Relaxed structures from a DFT study of gaseous CoCp(vtms); name: (cyclopentadienyl)(vinyltrimethylsilane)cobalt

They can include metastable forms and fragments. An ion may have rearranged or come apart. Learned potentials proposed many of the starting structures.

The neutral form of CoCp(vtms) (10 C, 1 Co, 17 H and 1 Si atoms, triplet), relaxed in ωB97X-D3(BJ):
29
pbc="F F F"
Co 1.267 -0.986 0.535
C -0.07 -2.747 0.675
C 1.303 -3.123 0.81
C 1.952 -2.843 -0.433
C 0.981 -2.312 -1.328
C -0.265 -2.257 -0.646
H -0.841 -2.85 1.439
H 1.76 -3.589 1.684
H 3 -3.032 -0.666
H 1.164 -1.996 -2.355
H -1.208 -1.9 -1.062
C 2.016 0.803 0.062
C 0.847 0.958 0.835
Si -0.795 1.522 0.155
C -2.196 0.584 0.97
C -1.006 3.346 0.55
C -0.817 1.304 -1.704
H 3.009 0.884 0.525
H 2.002 0.959 -1.022
H 0.999 1.102 1.918
H -2.142 0.687 2.067
H -2.161 -0.488 0.732
H -3.172 0.981 0.646
H -0.992 3.521 1.638
H -0.194 3.942 0.103
H -1.963 3.729 0.161
H -1.809 1.566 -2.107
H -0.59 0.269 -1.999
H -0.079 1.966 -2.186

The cation of CoCp(vtms) (10 C, 1 Co, 17 H and 1 Si atoms, charge +1, quartet), relaxed in ωB97X-D3(BJ):
29
pbc="F F F"
Co 0.593 -0.934 -0.318
C -0.754 -2.419 -1.135
C 0.182 -3.027 -0.24
C 1.487 -2.871 -0.801
C 1.355 -2.179 -2.039
C -0.023 -1.893 -2.241
H -1.837 -2.386 -1.008
H -0.06 -3.549 0.686
H 2.419 -3.234 -0.366
H 2.171 -1.902 -2.706
H -0.449 -1.367 -3.096
C 1.534 1.063 -1.054
C 1.213 1.053 0.272
Si -0.485 1.505 1.012
C -0.993 -0.043 1.948
C -0.269 2.948 2.154
C -1.653 1.823 -0.403
H 2.553 0.872 -1.413
H 0.801 1.355 -1.816
H 2.037 0.841 0.973
H -0.264 -0.306 2.732
H -1.16 -0.937 1.318
H -1.961 0.135 2.445
H 0.459 2.727 2.949
H 0.079 3.839 1.607
H -1.228 3.198 2.634
H -2.66 2.04 -0.012
H -1.749 0.955 -1.077
H -1.34 2.692 -1.004

The anion of CoCp(vtms) (10 C, 1 Co, 17 H and 1 Si atoms, charge -1, doublet), relaxed in ωB97X-D3(BJ):
29
pbc="F F F"
Co 1.12 -0.981 0.238
C -0.014 -2.721 0.715
C 1.378 -3.022 0.82
C 1.977 -2.798 -0.456
C 0.945 -2.389 -1.362
C -0.28 -2.34 -0.639
H -0.751 -2.797 1.517
H 1.899 -3.342 1.725
H 3.03 -2.937 -0.705
H 1.077 -2.15 -2.419
H -1.253 -2.056 -1.045
C 2.061 0.727 0.136
C 0.817 0.848 0.895
Si -0.735 1.482 0.186
C -2.245 0.621 0.924
C -1.021 3.335 0.527
C -0.791 1.317 -1.692
H 3.018 0.794 0.677
H 2.124 1.171 -0.87
H 0.897 0.897 1.993
H -2.228 0.706 2.025
H -2.233 -0.451 0.675
H -3.188 1.065 0.562
H -1.055 3.529 1.614
H -0.193 3.933 0.11
H -1.966 3.701 0.086
H -1.744 1.704 -2.093
H -0.675 0.265 -1.991
H 0.031 1.889 -2.153

The neutral form of Co(vtms) (5 C, 1 Co, 12 H and 1 Si atoms, doublet), relaxed in ωB97X-D3(BJ):
19
pbc="F F F"
Co 1.622 1.252 -1.921
C 1.392 2.093 -0.175
C 1.38 0.678 -0.07
Si -0.167 -0.347 0.083
C -0.377 -0.912 1.861
C -1.669 0.654 -0.422
C -0.021 -1.867 -1.009
H 0.453 2.663 -0.154
H 2.274 2.675 0.126
H 2.312 0.192 0.262
H -1.28 -1.533 1.978
H -0.467 -0.049 2.541
H 0.488 -1.51 2.191
H -1.795 1.539 0.221
H -2.582 0.043 -0.333
H -1.593 1 -1.465
H 0.899 -2.429 -0.779
H -0.877 -2.545 -0.856
H 0.009 -1.597 -2.077

The cation of Co(vtms) (5 C, 1 Co, 12 H and 1 Si atoms, charge +1, triplet), relaxed in ωB97X-D3(BJ):
19
pbc="F F F"
Co -1.468 -0.49 1.677
C 0.025 0.861 2.366
C 0.557 -0.064 1.494
Si 0.223 -0.073 -0.368
C -1.355 -1.175 -0.52
C 1.579 -0.922 -1.296
C -0.185 1.636 -0.962
H -0.416 1.8 2
H 0.219 0.814 3.444
H 1.144 -0.883 1.937
H -1.622 -1.097 -1.587
H -2.341 -0.879 -0.068
H -1.171 -2.244 -0.322
H 1.778 -1.928 -0.897
H 2.511 -0.339 -1.23
H 1.32 -1.022 -2.361
H -1.044 2.084 -0.438
H -0.432 1.613 -2.036
H 0.678 2.307 -0.834

The anion of Co(vtms) (5 C, 1 Co, 12 H and 1 Si atoms, charge -1, triplet), relaxed in ωB97X-D3(BJ):
19
pbc="F F F"
Co 1.463 1.428 -2.007
C 1.433 2.119 -0.115
C 1.401 0.675 -0.139
Si -0.114 -0.323 0.045
C -0.411 -0.887 1.837
C -1.66 0.633 -0.449
C -0.022 -1.911 -0.968
H 0.514 2.683 0.109
H 2.348 2.644 0.199
H 2.355 0.149 0.037
H -1.332 -1.488 1.937
H -0.497 -0.012 2.505
H 0.435 -1.497 2.197
H -1.761 1.551 0.153
H -2.566 0.022 -0.295
H -1.609 0.93 -1.509
H 0.89 -2.476 -0.711
H -0.892 -2.564 -0.781
H 0.023 -1.678 -2.044
